Simulation summary

Crystal, Space group, System, Functional, Remark, Result
the reaction Al(C2H5)F* → Al(C2H5)* + F* on Al-terminated Al3Ti(110), -, -, r2SCAN+rVV10//rev-vdW-DF2, this method puts whole depositions too far uphill, reaction energy with each species adsorbed separately 0.48 eV
bare Ru(0001), -, "reaction C6H9* + H2 → hexyne + H* at a full inhibitor layer of 3-hexyne (bound by hexyne → C6H9* + ½ H2; 3.2 per nm²), 1.57 nm² cell", optB88-vdW//r2SCAN+rVV10, r2SCAN+rVV10 missed its lab check on layers' densities and losses, ΔEr for forming the adsorbed products from the non-interacting reactants -0.83 eV; reaction energy from the separated reactants to the separated products 1.47 eV; by-product desorption energy 2.29 eV
monoclinic hafnium zirconate (HfZrO4), "P2_1, #4", "Zr-site Au, alloy with ordered site occupancies", r2SCAN with HSE06 band edges, such peaks were too low in GaN, photoluminescence peak energy for radiative recombination of a valence-band hole with the defect in charge state -2 1.94 eV
amorphous SiO2 with 4.1×10¹⁴ OH/cm², -, "reaction [C4H12NSi]* + Mo(cht)(CO)3 → [C4H12NSi]Mo(cht)(CO)2* + CO (Mo(cht)(CO)3 = tricarbonyl(cycloheptatriene)molybdenum) at a full inhibitor layer of bis(dimethylamino)dimethylsilane (bound by SiMe2(NMe2)2 + H* → SiC4H12N* + C2H7N; 2.1 per nm²), supercell area 1.45 nm², p_gas = 10 Pa", transition-state theory on ωB97M-V//r2SCAN+rVV10, "not checked against measurements; from a constrained structure, not a true saddle; one patch of a glass that a learned potential made; the reference layer relaxed to a lower form; the slab has a lower form; with estimated vibrations", "activation energy of the reaction from the adsorbed state, from the local Arrhenius slope at 250 °C 1.23 eV; log10[k(250 °C)/s⁻¹] for the adsorbed precursor state reacting 0.7; decadic logarithm of the reverse reaction rate constant, k in s⁻¹, at 250 °C 9.9; log10 of the reaction probability per impingement at T = 250 °C -9.4"
gas-phase reaction BH2Br → BBr + H2, -, -, transition-state theory on CCSD(T)//PBE0-D3(BJ) with Lindemann falloff, the same calculation in ωB97M-V missed its lab check on main-group rates, log10 of the rate constant in s⁻¹ at 300 °C in 100 Pa of N2 -22.6
cubic magnesium monoxide (MgO), "Fm-3m, #225", "Mg-site Co, N_defect = 1e20 cm^-3, charge state +1, free-carrier scattering omitted", HSE06 (partly with r2SCAN force constants) + T-matrix and Boltzmann transport, the same calculation in r2SCAN missed its lab check on dopants that give free carriers; the defect's scattering is probably a little low, loss of lattice thermal conductivity (LTC) at 300 K 13 %; increase in inverse thermal conductivity at 300 K 2.7 m K/kW
the reaction Nb(CH3)2Cl* → Nb(CH3)2* + Cl* on Si-terminated NbSi2(10-12), -, -, harmonic transition-state theory on RPBE//rev-vdW-DF2, the surface itself rearranges, decadic logarithm of the forward rate coefficient in s⁻¹ at 200 °C 7.6; decadic logarithm of the forward rate coefficient in s⁻¹ at 300 °C 8.6; decadic logarithm of the forward rate coefficient in s⁻¹ at 400 °C 9.4
"W (110), bare", -, "reaction HfCp(NMe2)3 → Hf(C5H5)(NMe2)2* + NMe2* (HfCp(NMe2)3 = (cyclopentadienyl)tris(dimethylamido)hafnium) at a full inhibitor layer of butanal (bound by butanal → C4H7O* + ½ H2; 4.0 per nm²), 1.48 nm² surface unit cell", rev-vdW-DF2//r2SCAN+rVV10, "not checked against measurements; from a constrained structure, not a true saddle; the inhibitors move aside, over an unknown barrier", "transition-state energy referenced to the reactants at infinite separation 3.33 eV; activation energy Ea referenced to the adsorbed state 3.88 eV; change in transition-state energy on inhibition, inhibited minus uninhibited, most favourable site on each surface 5.71 eV"
tetragonal zirconium(IV) silicate (ZrSiO4), "I4_1/amd, #141", "interstitial H, charge +1, atom: Zr with 8 O at 2.09 to 2.49 Å, 2.9 Å from the defect", HSE06 ΔSCF on r2SCAN geometries, "such values missed their lab check, which had only other elements", ΔBE(Zr 3d) vs. defect-free bulk 0.48 eV
amorphous-phase InGaZnO4, -, "Ga atom (bonded to 4 O; 2.60 Å from the defect) at an O vacancy (charge 0; the missing O was bonded to 1 In, 1 Ga and 1 Zn; nearest metals Zn at 1.6 Å, Ga at 1.9 Å, In at 1.9 Å, Ga at 2.6 Å and Ga at 3.0 Å)", r2SCAN, "such values missed their lab check; a learned potential made the glass; the sign means little, as η is near 1", NQCC C_Q for Ga-71 -16.7 MHz; electric field gradient asymmetry parameter 0.93
loss of the CH3C(CH2)(CH3)N ligand from Mo(CH3C(CH2)(CH3)N)* to give Mo* + CH3C(CH2)(CH3)N* on the Si termination of Mo5Si3(110), -, -, rev-vdW-DF2, -, "Mo-N bond length in the transition state (breaking bond) 2.88 Å; rigid-slab imaginary frequency at the first-order saddle point, given as a positive number 38 1/cm; Bader charge on the adsorbate in the transition state (net) -1.20 e; ΔE_ZPE‡ for the forward reaction 0.02 eV"
bare α-Al2O3(0001), -, "ordered monolayer of the phosphonic acid C11H23O3P (R-PO(OH)2 → RPO3H* + H*, R = undec-10-enyl, H* on a surface anion), 2.56 molecules per nm², 1 per cell", BEEF-vdW on rev-vdW-DF2 geometries, "not checked against measurements; protons moved, so the layer isn't quite the equation's product; includes a rearrangement of the surface", "ΔE_rxn per molecule (vs uncoated surface + gas, negative if favourable) -4.61 eV"
bulk cubic perovskite SrMoO3, -, lattice relaxed to vanishing stress, r2SCAN+rVV10, not checked against measurements, lattice constant a 3.982 Å
"hydroxylated wurtzite ZnO(10-10) slab bearing 3.0 terminal OH groups, 3.0 bridging OH groups and 3.0 H2O molecules per square nanometer", -, "band of the bend of OH bonded to Zn (mixed with the torsion of OH2 bonded to Zn; 4 modes per cell), 1.3 nm² supercell", PBEsol, "not checked against measurements; rough, from few k-points", "integrated IR absorption intensity per cell, summed over both in-plane polarisations 310 km/mol"
"aminated monoclinic HfO2(001), with 3.8 bridging NH2 and 3.8 bridging OH per nm²", -, "S atom (bonded to H and C, and to Hf of the surface; accepting an H bond from N) of intact adsorbed EtSH, coverage 0.95 per nm²", r2SCAN ΔSCF on r2SCAN+rVV10 geometries, "its lab check passed, but had no case like this; the surface is metastable, as it has a lower form", "S 2p3/2 BE (vs. E_vac of the adsorbate-free surface, one-point calibration to experiment) 168.58 eV"
clean Al(110) surface after uptake of 8.9 H atoms/nm², -, surface unit cell of 0.90 nm², r2SCAN+rVV10, "a rebuilt layer, which a real surface needn't reach", "initial mean Bader charge on lifted surface Al with 5 bonds to added H -0.07 e; mean Bader charge after the modification, lifted surface Al bonded to 5 H of the added atoms 2.27 e; mean length before the modification step of the back bonds to aluminum that remain intact, at a lifted surface aluminum atom bonded to 5 of the added hydrogen atoms 2.821 Å; mean length after the modification step of the back bonds to aluminum that remain intact, at a lifted surface aluminum atom bonded to 5 of the added hydrogen atoms 2.981 Å"
BPSG dielectric containing three boron and two phosphorus atoms per 14 silicon atoms (represented by Si28B6P4O75), -, "reaction P=O + NH3 → P(NH2)-OH of one molecule with one P=O bond, at one 1.45 Å bond picked for a low transition state, with the attacked P bonded to O at 1.45, O at 1.56, O at 1.57 and O at 1.58 Å, and the double bond's O to P at 1.45 Å, the 1st of 2 such", rev-vdW-DF2 on r2SCAN+rVV10 geometries, the same calculation in r2SCAN+rVV10 missed its lab check on reaction energies; the glass is a bond-switching model, "energy change on reaction, starting from the free gas and the gas-free glass (negative when favoured) 0.39 eV"
a 3-layer stack of InSe in AbbA BaaB AbbA stacking, -, "sites lettered from the bottom, anions in capitals", rev-vdW-DF2 with spin-orbit coupling, not checked against measurements, layer 2 contribution to the CBM (layers counted from the bottom) 36 %; layer 3 contribution to the CBM (layers counted from the bottom) 32 %
the gas-phase dissociative ionization e⁻ + C2F5Br → C2F5 + Br⁺ + 2 e⁻, -, parent molecule: bromopentafluoroethane, CCSD(T)//ωB97X-D3(BJ), -, thermodynamic threshold (T = 0 K) 14.59 eV
amorphous Si3N4 with 4.3 NH2 and 4.3 NH per nm², -, "reaction N-H* + HfCp2Cl2 → N-Hf(C5H5)2Cl* + HCl (HfCp2Cl2 = dichlorobis(cyclopentadienyl)hafnium) at a full inhibitor layer of acetic acid (bound by AcOH + NH2* → C2H3O2* + NH3; 4.3 per nm²), less one molecule per cell,, 1.16 nm² cell, gas at 10 Pa", transition-state theory on r2SCAN+rVV10, not checked against measurements; a spectator ligand has slipped on or left its metal; its edge-sharing tetrahedra may be unusually reactive; one patch of a glass that a learned potential made; the slab has a lower form; with estimated vibrations, "common logarithm of the net per-site reaction rate in s⁻¹ at 150 °C, competition from other reactions ignored -26.3; common logarithm of the net per-site reaction rate in s⁻¹ at 250 °C, competition from other reactions ignored -21.8; common logarithm of the net per-site reaction rate in s⁻¹ at 350 °C, competition from other reactions ignored -18.7"
Σ21 (541)[-111] symmetric tilt grain boundary in CsCl-type RuAl, -, -, RPBE, not checked against measurements, interfacial work of separation 3.02 J m-2
NiSi, Pnma, interstitial Ge, optB86b-vdW on r2SCAN geometries, not checked against measurements; it pushes an atom of Si off its site, heat of solution of Ge from bulk germanium 3.30 eV
surface reaction HCOOH_ads → COOH_ads + H_ads on Rh(111) with 6.0 × 10¹⁴ cm⁻² of preadsorbed CO, -, 1.01 nm² surface supercell, rev-vdW-DF2, this method missed its lab check on clean surfaces' barriers, "transition-state energy relative to the adsorbed reactant 0.55 eV; reverse barrier height, Eb,rev, from products at infinite separation on the surface 0.92 eV"
4H-carborundum, -, "complex of a missing Si atom and Si-site S, in the most stable geometry along its diffusion pathway", HSE06, a rival form or path lies close; not checked against measurements, "lowest eigenvalue of the elastic dipole tensor in charge state -2, with the Fermi level at the VBM (positive for lattice expansion) -8.5 eV; middle of the three eigenvalues of the elastic dipole P, charge state q = -2, Fermi level pinned at the VBM, P > 0 for expansion -1.4 eV; P_max(q = -2, EF = E_VBM), largest eigenvalue of the elastic dipole tensor (positive = expansion) 4.5 eV"
diamond cubic elemental silicon, "Fd-3m, #227", "interstitial Fe, charge +1, spin 3/2, about C3v symmetry, nucleus: Si with 4 Si at 2.36 to 2.42 Å and 1 Fe at 2.70 Å, 2.7 Å from the atom with the most spin, mean of 3 alike", DD-PBE0 on HSE06 geometries, -, Voronoi atomic spin population ρ 0.022 electrons
H-terminated GaN(0001) apart from the reaction site, -, "reaction GaCl3(g) + NH2* → NH(GaCl2)* + HCl(g) (exchange with a surface group; the two bonds swap partners) at a surface Ga atom, H on 3 of every 4 surface atoms, including a neighbouring Ga, 1.05 nm² slab cell", rev-vdW-DF2//r2SCAN+rVV10, not checked against measurements; the surface rearranged as it relaxed, Ea (relative to the adsorbed state) 1.65 eV; apparent barrier referenced to separated reactants -0.51 eV; reverse barrier from the adsorbed products 0.04 eV; overall energy barrier including desorption (largest rise from any state to a later one) 1.95 eV
bixbyite diindium trioxide, -, "In-site Cu, charge -1, spin 1/2, on the In site with 6 O at a mean 2.19 Å, about C2 symmetry, nucleus: O with 1 Cu at 1.99 Å and 3 In at 2.18 to 2.21 Å, 1.99 Å from the atom with the most spin, mean of 2 alike", r2SCAN on HSE06 geometries, in a test radical the isotropic part was over 25% off the all-electron value, ¹⁷O A_iso -49.4 MHz; anisotropic ¹⁷O hyperfine coupling constant b (A∥ = a + 2b) -14.9 MHz
Ni in place of one Cu atom 1.0 Å below the Al-terminated θ-CuAl2(001) surface, -, -, rev-vdW-DF2, this method missed its lab check on pure metals, "substitution energy E_sub (Ni from FM bulk Ni, Cu to bulk Cu) -1.01 eV; energy of segregation from the corresponding site 3.5 Å deep to this site (negative if favorable) -0.01 eV"
adsorbed Re monomer on graphene, -, without surface reaction, r2SCAN+rVV10, this method missed its lab check, "adatom binding energy Eb, free-atom reference (positive = bound) 0.22 eV"
one F atom replacing one O atom in amorphous In-Zn oxide (In:Zn atomic ratio 1:3), -, "at the oxygen position bound to zinc at 1.97, 1.99 and 2.06 Å and to indium at 2.22 Å before defect formation", HSE06 (relaxed in HSE06), a learned potential made the glass; not checked against measurements; one site in one model, "reaction energy for filling the oxygen vacancy with ½F2 (charge state 0 → +1, Fermi level at the CBM, negative if favorable) -4.84 eV; reaction energy for filling the oxygen vacancy with ½F2 (charge state +2 → +1, Fermi level at the CBM, negative if favorable) -4.42 eV"
gas-phase dissociative electron attachment e⁻ + VEtCl3 → VCl3 + C2H5⁻, -, -, B2GP-PLYP-D3(BJ)//ωB97X-D3(BJ), not checked against measurements; spin-contaminated, thermodynamic threshold (T = 0 K) 2.01 eV
gas-phase reaction Si(CH3)2(N(CH3)2)2 + SiH(OSiH3)3 → Si(CH3)2(N(CH3)2)(Si(OSiH3)3) + HN(CH3)2, -, second reactant: a molecular model of a hydride; surface modeled: silica, ωB97M-V//ωB97X-D3(BJ), not checked against measurements, "ΔHr(T = 298 K) 81.3 kJ/mol; reaction Gibbs free energy (T = 100 °C, p = 1 bar) 82.1 kJ/mol; reaction Gibbs free energy (T = 200 °C, p = 1 bar) 82.1 kJ/mol; reaction Gibbs free energy (T = 300 °C, p = 1 bar) 82.1 kJ/mol; reaction Gibbs free energy (T = 400 °C, p = 1 bar) 82.0 kJ/mol"